Sn2TlAl3La3 in Cm by optB88-vdW (remark: doubtful: it includes the strain energy of another functional's geometry) => ΔEf -0.5 eV/atom